DFT results

We ran rev-vdW-DF2 on one Zr solute atom at a substitutional site 3.4 Å under the FM Ni(100) surface and found that its Δz of Zr from the topmost clean-surface atoms (positive outward) is -3.39 Å, its Zr displacement from the ideal lattice site is 0.06 Å, its nearest Zr–Ni separation is 2.51 Å, its Bader net atomic charge Q(Zr) is 1.39 e, its change in slab magnetic moment Δμ is -3.8 μB and its maximum displacement of the host atoms is 0.16 Å. When a single Zr-for-Si substitution in the terminating Si plane of PtSi(011) (lattice constants ordered b < a < c) is calculated with rev-vdW-DF2, the Δz of Zr from the topmost clean-surface atoms (positive outward) is 0.31 Å, the Zr displacement from the ideal lattice site is 0.34 Å, the nearest Zr–Pt separation is 2.66 Å, the nearest Zr–Si separation is 2.93 Å, the Bader net atomic charge Q(Zr) is 1.49 e and the maximum displacement of the host atoms is 0.06 Å. When substitutional Zr on the Si site 4.5 Å below the Mo/Si-terminated (110) surface of tetragonal MoSi₂ is calculated with rev-vdW-DF2, the Δz of Zr from the topmost clean-surface atoms (positive outward) is -4.44 Å, the Zr displacement from the ideal lattice site is 0.12 Å, the nearest Zr–Mo separation is 2.68 Å, the nearest Zr–Si separation is 2.69 Å, the Bader net atomic charge Q(Zr) is 1.25 e and the maximum displacement of the host atoms is 0.19 Å.